Calculated properties

rhombohedral GaSc3O6 (R3, rhombohedral)
functional: GGA-PBEsol
average ε∞: 4.752
directionally averaged long-wavelength refractive index: 2.180
double refraction (ne − no): -0.076

hexagonal Ni2AsI(11-20) slab (P-6m2, hexagonal), 3.7 Å thick
functional: PET-OMat-S (machine-learned potential)
surface formation energy: 0.2 J m-2

In (Cmce), (001) surface, 10.1 Å film
functional: LDA
remark: doubtful: it includes the strain energy of another functional's geometry
surface formation energy: 0.5 J m-2
lab value: In (I4/mmm): mean surface energy 0.6 J/m²

orthorhombic TiW7(010) slab (Cmmm, orthorhombic), 11.2 Å thick
functional: GGA-PBEsol
workfunction: 4.8 eV

NaPt3B (P6/mmm), neutral B vacancy, 30-atom cell, from the pure elements
functional: WC
remark: doubtful: it includes the strain energy of another functional's geometry
formation energy: 2.0 eV

cubic hafnium oxysulfide(001) slab (P213, cubic), 5.7 Å thick
functional: PW91
remark: doubtful: it includes the strain energy of another functional's geometry
surface formation energy: 1.3 J m-2

tetragonal MgZnSe2 (P4/mmm, tetragonal), tellurium at the selenium position (next to 4 Mg and 2 Zn), site fraction 1/16
functional: GGA-PBE
unit-cell parameter a: 3.874 Å
cell parameter along the c axis: 5.466 Å
average bond length at the dopant site (6 nearest neighbors): 2.843 Å
relative change in mean atomic volume: 1.727 %

α-ZrSi (Pnma)
functional: LDA
DOS near EF (about ±0.2 eV): 0.279 states/eV per atom

monoclinic Na2Cu2TeO6 (C2/m, monoclinic)
functional: r²SCAN
max. atomic spin moment ms: 0.650 μ_B

CoNiGeSi (P21)
functional: GGA-PBEsol
smallest interatomic separation: 2.300 Å

1T-SnSe2 (P-3m1), sheet, 2 layers
functional: LDA
E_vac − E_CBM: 5.6 eV
lab value: SnSe2 (P-3m1): electron affinity 5.18 eV (n-type)

hexagonal W2AlN (P63/mmc, hexagonal), neutral vacancy on the tungsten sublattice, 32-atom host supercell, chemical potentials taken from the elemental phases
functional: SevenNet-l3i5 (machine-learned potential)
formation energy: -0.6 eV

trigonal InGaAlP3 (P3m1, trigonal)
functional: GGA-PBEsol
unit-cell parameter a: 3.952 Å
cell parameter along the c axis: 9.722 Å

rhombohedral tantalum disulfide (R-3m, rhombohedral)
functional: rev-vdW-DF2
DOS near EF (about ±0.2 eV): 0.489 states/eV per atom

In3AlAs2PSb (Amm2)
functional: PET-MAD-S 1.6 (machine-learned potential)
formation energy referenced to the Amm2 phases of In3AlP3Sb and In3AlAs3Sb: 0.830 meV per atom

orthorhombic titanium diarsenide (Pnnm, orthorhombic)
functional: GGA-PBEsol
ΔEf: -0.7 eV atom⁻¹

orthorhombic WRuO4(100) slab (Cmmm, orthorhombic), 6.8 Å thick
functional: RPBE
workfunction: 5.4 eV

monoclinic Ga3AlO6 (Cm, monoclinic), neutral aluminum antisite on the gallium site (site 3 of 3), 30-atom host supercell, chemical potentials taken from the elemental phases
functional: MS2
remark: doubtful: it includes the strain energy of another functional's geometry
formation energy: -2.8 eV

BiTeCl (P63mc), neutral Bi interstitial, under -1% of biaxial strain in the (0001) plane (on the ordered crystal's own axes), 24-atom cell
functional: HSE06
computed occupied-unoccupied gap: 0.361 eV
net magnetic moment of the simulation cell (spin only): 0.999 μ_B
max. atomic spin moment ms: 0.394 μ_B

CrN (I4/mmm), S substituting for N, 1 in 16
functional: GGA-PBE
energy of substitution: 2.0 eV

copper(111) slab, 10.3 Å thick
functional: GGA-PBE
DOS near EF (about ±0.2 eV): 0.312 states/eV per atom

ditantalum silicide, thin (101)-oriented layer, ~10 Å thick, outermost Si replaced by Zr
functional: r²SCAN
DOS near EF (about ±0.2 eV): 0.617 states/eV per atom

zinc-blende AlAs (F-43m)
functional: GGA-PBEsol
static εr: 12
lab value: static permittivity 10.06 (300 K)

platinum(001) slab, 3.9 Å thick
functional: LDA
mean nearest-neighbour distance: 2.680 Å
film thickness measured between the outermost atomic centers: 1.845 Å
smallest interatomic separation: 2.680 Å